Simulation summary

## SiGe [Cm], +3% biaxial strain in the (001) plane
r²SCAN+rVV10 results
directional harmonic mean hole mass ⟨1/m_h*⟩⁻¹: 0.145 m0
E_strained − E_unstrained: 23.09 meV per atom
avg. in-plane stress (+ = tension): 5.546 GPa

## PbSiCS, ultrathin sheet
WC results
remark: doubtful
valence band maximum below the vacuum level: 4.46 eV